Simulation summary

α-cristobalite SiO2(101) with 4.9 single silanols per nm², reaction O-Si(nPr)Cl2* + H2O + H2O → O-Si(nPr)Cl(OH)* + HCl + H2O (co-reactant's ligand exchange; following O-H* + Si(nPr)Cl3 → O-Si(nPr)Cl2* + HCl; the grafted Si is bonded to one O of the surface), 1.63 nm² cell
functional: transition-state theory on r²SCAN+rVV10
remark: this method missed its lab check on barriers; a higher saddle may lie on the way; a lower path may exist
lg(k/s⁻¹), adsorbed state → TS, at 100 °C: 1.2
lg(k/s⁻¹), adsorbed state → TS, at 200 °C: 3.9
lg(k/s⁻¹), adsorbed state → TS, at 300 °C: 5.6
lg(k/s⁻¹), adsorbed state → TS, at 400 °C: 6.8

otherwise bare Si(001)-(2×1) strained +1.5% in plane, reaction H* + H* → H2(g) (recombinative desorption) at the two atoms of one dimer (Si-H and Si-H), 2.44 nm² supercell
functional: transition-state theory on HSE06-D3(BJ)//r²SCAN+rVV10
remark: r2SCAN+rVV10 missed its lab check on barriers
log10 k (k in s⁻¹) at 400 °C: -4.3
log10 k (k in s⁻¹) at 600 °C: -0.2
log10 k (k in s⁻¹) at 800 °C: 2.4
log10 k (k in s⁻¹) at 1000 °C: 4.1

amorphous Si3N4 with 4.3 NH2 and 4.3 NH per nm², etch step (*N)SiF3 + HF(g) + NH3(g) → *NH + NH3(g) + SiF4(g) (HF breaking the last Si-N back bond, with NH3 as the proton's relay; once the site has reacted with 2 HF; the site also has a dative bond to *NH2), at the Si that starts bonded to F at 1.61, F at 1.61, F at 1.63, N at 1.73 and N at 2.15 Å, whose 1.73 Å bond breaks, 1.16 nm² cell
functional: transition-state theory on rev-vdW-DF2//r²SCAN+rVV10
remark: r2SCAN+rVV10 missed its lab check on barriers; a higher saddle may lie on the way; its edge-sharing tetrahedra may be unusually reactive; one patch of a glass that a learned potential made; one site of one small amorphous model; the surface is metastable, as it has a lower form
log₁₀[k(25 °C)/s⁻¹] for reaction from the adsorbed complex: -6.3
log₁₀[k(250 °C)/s⁻¹] for reaction from the adsorbed complex: 1.4
log₁₀[k(600 °C)/s⁻¹] for reaction from the adsorbed complex: 5.5

clean Si(001)-(2×1), reaction Si2H6(g) → Si2H5* + H* (dissociative adsorption) at neighbouring atoms of two dimers in one row (bare Ge and bare Ge), 2.36 nm² supercell
functional: transition-state theory on r²SCAN+rVV10
remark: this method missed its lab check on barriers; a state with two lone dangling bonds may have a lower, spin-polarized form
lg(k/s⁻¹), adsorbed state → TS, at 800 °C: 9.6
lg(k/s⁻¹), adsorbed state → TS, at 1000 °C: 10.0

otherwise hydrogen-terminated Ge(001) 2x1 surface, reaction SiH2Cl* + H* → SiH2* + HCl(g) (elimination from an adsorbed fragment; the group's Cl leaves with the other site's H) at neighbouring atoms of two dimers in one row (Ge-SiH2Cl and Ge-H), 2.56 nm² supercell
functional: transition-state theory on RPBE//r²SCAN+rVV10
remark: not checked against measurements; the products lie above the transition state
log10[k(300 °C)/s⁻¹], starting from the first state of the path: -7.1
log10[k(400 °C)/s⁻¹], starting from the first state of the path: -4.0
log10[k(500 °C)/s⁻¹], starting from the first state of the path: -1.8

otherwise hydrogen-covered (0001) face of 4H-SiC with bilayer steps, reaction NH3(g) → NH2* + H* (dissociative adsorption; NH2 goes to the Si atom and H to the C atom) at an atom of a step's edge and a top atom bonded to it (bare C and bare Si), 2.62 nm² supercell
functional: transition-state theory on ωB97M-V//r²SCAN+rVV10
remark: r2SCAN+rVV10 missed its lab check on barriers
lg(k/s⁻¹), adsorbed state → TS, at 1100 °C: 10.2
lg(k/s⁻¹), adsorbed state → TS, at 1350 °C: 10.6
lg(k/s⁻¹), adsorbed state → TS, at 1600 °C: 10.9

amorphous InGaZnO<sub>4</sub> with 6.9×10¹⁴ OH/cm², reaction O-H* + O-ZnEt* → (O)2Zn* + C2H6 (later ligand exchange; following O-H* + ZnEt2 → O-ZnEt* + C2H6; the grafted Zn is bonded to two O of the surface), 1.16 nm² supercell
functional: transition-state theory on HSE06-D3(BJ)//r²SCAN+rVV10
remark: r2SCAN+rVV10 missed its lab check on barriers; a higher saddle may lie on the way; may be largely strain; one patch of a glass that a learned potential made
log10 k (k in s⁻¹) at 100 °C: -9.9
log10 k (k in s⁻¹) at 200 °C: -5.1
log10 k (k in s⁻¹) at 300 °C: -2.0
log10 k (k in s⁻¹) at 400 °C: 0.2

TiN(100) clean surface, reaction SiH4 → SiH3* + H* (dissociative adsorption), 1.16 nm² supercell
functional: transition-state theory on rev-vdW-DF2//r²SCAN+rVV10
remark: r2SCAN+rVV10 missed its lab check on barriers; its electronic state is in doubt
lg(k/s⁻¹), adsorbed state → TS, at 300 °C: 7.6
lg(k/s⁻¹), adsorbed state → TS, at 400 °C: 8.5